monoclinic CdAl4Se7 [#15] / r²SCAN / calculated density: 4.051 g/cm³ / average nearest-neighbor distance: 2.400 Å / a: 16.47 Å / cell length b: 11.27 Å / lattice constant c: 6.987 Å / lattice angle β of the conventional cell: 102.3 °
Pb3SnS4 [Pmma] / r²SCAN / calculated density: 6.807 g/cm³ / average nearest-neighbor distance: 2.845 Å / a: 5.937 Å / cell length b: 5.932 Å / lattice constant c: 12.03 Å
orthorhombic Ti2RhNiAg2Al2 [#22] / r²SCAN / calculated density: 7.227 g/cm³ / average nearest-neighbor distance: 2.556 Å / a: 8.611 Å / cell length b: 8.846 Å / lattice constant c: 12.72 Å
Ti3RuCoCu [I4/mmm], I4/mmm order with 80% unlike pairs / GGA-PBEsol / calculated density: 7.466 g/cm³ / average nearest-neighbor distance: 2.588 Å / a: 4.212 Å / lattice constant c: 18.41 Å
trigonal Co3Pt4Cu5 [#156] / r²SCAN / calculated density: 13.63 g/cm³ / average nearest-neighbor distance: 2.540 Å / a: 2.647 Å / lattice constant c: 25.59 Å / ⟨d_NN⟩ (Pt site, 12-fold coordination): 2.717 Å
tetragonal Fe4IrCuGe2 [#115] / GGA-PBEsol / calculated density: 10.75 g/cm³ / average nearest-neighbor distance: 2.536 Å / a: 3.700 Å / lattice constant c: 7.048 Å / ⟨d_NN⟩ (Cu site, 8-fold coordination): 2.530 Å
tetragonal Rb2GeH5F [#107] / HSE / calculated density: 3.056 g/cm³ / average nearest-neighbor distance: 1.971 Å / a: 5.780 Å / lattice constant c: 8.704 Å / ⟨d_NN⟩ (Ge site, 6-fold coordination): 1.716 Å
cubic FeCu7 [#225] / r²SCAN (remark: not the ground state) / calculated density: 8.938 g/cm³ / average nearest-neighbor distance: 2.543 Å / a: 7.192 Å / ⟨d_NN⟩ (Fe site, 12-fold coordination): 2.543 Å
rhombohedral V2TiTa2C5 [#160] / GGA-PBEsol / calculated density: 9.582 g/cm³ / average nearest-neighbor distance: 2.130 Å / a: 3.050 Å / lattice constant c: 36.89 Å / ⟨d_NN⟩ (V site, 6-fold coordination): 2.108 Å
rhombohedral YInF6 [#148] / r²SCAN / calculated density: 3.801 g/cm³ / average nearest-neighbor distance: 2.091 Å / a: 5.689 Å / lattice constant c: 14.85 Å / ⟨d_NN⟩ (Y site, 6-fold coordination): 2.174 Å
zinc blende CdSe / r²SCAN+D3(BJ) / calculated density: 5.585 g/cm³ / average nearest-neighbor distance: 2.644 Å / a: 6.106 Å / shortest Cd–X distance (X any atom): 2.644 Å; vs observed: density 5.66 g/cm³ (zinc blende), a = 6.08 Å (zincblende, 300 K)
rhombohedral SrCaLa2CoTe2O12 [#146] / HSE / calculated density: 6.179 g/cm³ / average nearest-neighbor distance: 2.041 Å / a: 5.627 Å / lattice constant c: 26.80 Å / ⟨d_NN⟩ (Ca site, 12-fold coordination): 2.936 Å
ScPt5In2 [I4/mmm] / r²SCAN / calculated density: 15.51 g/cm³ / average nearest-neighbor distance: 2.814 Å / a: 4.136 Å / lattice constant c: 15.65 Å / ⟨d_NN⟩ (Pt site, 12-fold coordination): 2.873 Å
ZrAgGe2 [P4/nmm] / r²SCAN / calculated density: 7.915 g/cm³ / average nearest-neighbor distance: 2.759 Å / a: 3.862 Å / lattice constant c: 9.690 Å / ⟨d_NN⟩ (Zr site, 12-fold coordination): 3.008 Å
Al3NAs2 [P3m1] / r²SCAN / calculated density: 3.697 g/cm³ / average nearest-neighbor distance: 2.175 Å / a: 3.715 Å / lattice constant c: 18.40 Å / average first-shell bond length around the Al site: 2.267 Å
rhombohedral CrB3 [#166] / r²SCAN / calculated density: 4.436 g/cm³ / average nearest-neighbor distance: 1.827 Å / a: 5.128 Å / lattice constant c: 8.327 Å / ⟨d_NN⟩ (Cr site, 12-fold coordination): 2.202 Å